## BaTiSeS2 (#20)
r2SCAN meta-GGA results
remark: elastically unstable
density: 4.47 g/cm³

## C11H8IN3O (#2)
HSE06 hybrid DFT results
computed band gap: 3.0 eV